Computed values

Within DFT-r2SCAN, La3Ag2Al7 [R-3m] is found to have a 5d-projected local density of states at the Fermi level per eV per lanthanum atom of 0.75, a 4f-projected local density of states at the Fermi level per eV per lanthanum atom of 0.069, a 4d-projected local density of states at the Fermi level per eV per silver atom of 0.041 and a 3p-projected local density of states at the Fermi level per eV per aluminum atom of 0.26.
ErFe4Ge2 [P4_2/mnm] was studied in DFT-r2SCAN, where its local magnetic moment on Er excluding 4f moments equals -0.14 μB, its local magnetic moment on Fe excluding 4f moments equals 2.67 μB and its local magnetic moment on Ge excluding 4f moments equals -0.07 μB.
Within r2SCAN+rVV10, CaLa2OSn [P4/mmm] is found to have a real part of the dielectric function at 633 nm of 4.1 and an absorptive part ε2 of the complex permittivity for 633 nm light of 10.
Cr4InS8 [F-43m] was studied in DFT-r2SCAN, where its plasma frequency equals 0.67 eV, its Fermi velocity vF (rms) equals 0.59 ×10⁵ m/s, its electrical resistivity times electron MFP equals 68.4 ×10⁻¹⁶ Ω m² and its current spin polarisation P equals 100 %.
BCoLiO3 [P-1] was studied in r2SCAN+U, where its electron density-of-states effective mass equals 21 mₑ, its effective density of states for electrons at T = 300 K equals 2.4e+21 cm⁻³, its energy separation to the next conduction band of the same spin equals 0.00 eV, its mh* equals 22 mₑ, its valence-band density-of-states effective mass equals 15 mₑ and its effective density of states at the valence band edge at 300 K equals 1.5e+21 cm⁻³.
Within DFT-r2SCAN, TaV5W6 [Immm] is found to have an average atomic basin volume of tantalum from Bader analysis of 14.4 Å3, an average atomic basin volume of vanadium from Bader analysis of 10.2 Å3 and an average atomic basin volume of tungsten from Bader analysis of 18.8 Å3.
C19H11NO2RuS [P-1] was studied in r2SCAN+rVV10, where its average atomic basin volume of nitrogen from Bader analysis equals 11.8 Å3, its average atomic basin volume of hydrogen from Bader analysis equals 6.5 Å3, its average atomic basin volume of ruthenium from Bader analysis equals 13.2 Å3, its average atomic basin volume of carbon from Bader analysis equals 10.7 Å3, its average atomic basin volume of oxygen from Bader analysis equals 19.5 Å3 and its average atomic basin volume of sulfur from Bader analysis equals 22.8 Å3.
AlSc2Zr [I4/mmm] was studied in DFT-r2SCAN, where its Vzz(Sc) equals -1.76 ×10²¹ V/m², its EFG asymmetry parameter η at the Sc site equals 0.00, its absolute value of the nuclear quadrupole coupling constant of scandium equals 9.39 MHz, its highest zero-field quadrupole resonance frequency of the Sc nuclei equals 2.01 MHz, its Vzz(Zr) equals -0.46 ×10²¹ V/m² and its EFG asymmetry parameter η at the Zr site equals 0.00.
Within DFT-HSE06, MgO20P4V4 [P-1] is found to have a magnitude of the largest V magnetic moment within atomic spheres of 0.74 μB.
Sc2Zr3Ru2 [C2/m] was studied in DFT-r2SCAN, where its average atomic basin volume of scandium from Bader analysis equals 13.4 Å3, its average atomic basin volume of zirconium from Bader analysis equals 20.0 Å3 and its average atomic basin volume of ruthenium from Bader analysis equals 29.3 Å3.
Within DFT-r2SCAN, Li4GdSbO6 [C2] is found to have a magnetic polarization J of 0.62 T.
MgY5 [P4/mmm] was studied in DFT-r2SCAN, where its bulk modulus equals 41 GPa.
Br4FeLiTl [I-4] was studied in r2SCAN+U+rVV10, where its electron density-of-states effective mass equals 13 mₑ, its effective density of states for electrons at T = 300 K equals 1.2e+21 cm⁻³, its energy separation to the next conduction band of the same spin equals 0.17 eV, its mh* equals 1.1 mₑ, its valence-band density-of-states effective mass equals 1.1 mₑ and its effective density of states at the valence band edge at 300 K equals 2.8e+19 cm⁻³.
F10OReSb [Cmmm] was studied in r2SCAN+rVV10, where its number of 2p electrons per oxygen atom in filled states equals 4.3, its VBM-referenced center of mass of the occupied O 2p partial DOS equals -2.48 eV, its number of 2p electrons per fluorine atom in filled states equals 5.5 and its VBM-referenced center of mass of the occupied F 2p partial DOS equals -2.00 eV.
Within DFT-r2SCAN, CuPt2Sn [P4/mmm] is found to have a formation energy of -0.3 eV atom⁻¹.
CdO3Se [Pnma] was studied in r2SCAN with spin–orbit coupling, where its magnitude of the valence-band spin splitting equals 0.00 meV, its k-linear spin-splitting coefficient of the valence band equals 0.00 eV Å, its energy separation of the spin-split conduction bands equals 0.00 meV and its conduction band spin splitting parameter αc equals 0.00 eV Å.
CePtAl2 [Cmcm] was studied in DFT-r2SCAN, where its calculated Eg^SOC equals 0.00 eV.
Er2HfNa2S6 [C2/m] was studied in DFT-r2SCAN, where its effective electron mass in the b direction equals 0.51 mₑ, its me* (3° from [100]) equals 0.57 mₑ and its electron effective mass at 3° from c* equals 1.1 mₑ.
Within DFT-r2SCAN, HgO3Ti [R-3c] is found to have a calculated VBM–CBM gap of 1.8 eV.
AlGeLa3 [Fmmm] was studied in DFT-r2SCAN, where its cell volume per atom equals 29 A^3/atom.
Within r2SCAN+rVV10, C19H13BrO3S [P-1] is found to have a Vzz(S) of 1.15 ×10²¹ V/m², an EFG asymmetry parameter η at the S site of 0.58, an absolute value of the nuclear quadrupole coupling constant of sulfur of 1.93 MHz, a highest zero-field quadrupole resonance frequency of the S nuclei of 1.02 MHz, a Vzz(Br) of 71.7 ×10²¹ V/m² and an EFG asymmetry parameter η at the Br site of 0.10.
C13H6HgN4OS2 [C2/c] was studied in r2SCAN+rVV10, where its ⟨q_Bader⟩(Hg) equals 0.72 e, its ⟨q_Bader⟩(C) equals 0.34 e, its ⟨q_Bader⟩(O) equals -1.17 e, its ⟨q_Bader⟩(N) equals -1.30 e, its ⟨q_Bader⟩(H) equals 0.12 e and its ⟨q_Bader⟩(S) equals 0.23 e.
Within r2SCAN+rVV10, InTe3W3 [P6_3/m] is found to have a ⟨q_Bader⟩(In) of 0.58 e, a ⟨q_Bader⟩(W) of 0.46 e and a ⟨q_Bader⟩(Te) of -0.65 e.
Within r2SCAN with spin–orbit coupling, Ni3Pt4 [R3] is found to have a magnetic anisotropy constant K of 3.48 MJ/m³, a MAE of 0.69 meV per magnetic atom, a μ₀H_a of 17 T, a hardness parameter κ of 4.10, a theoretical maximum energy product of 52 kJ/m³ and a μ₀M_spin of 0.51 T.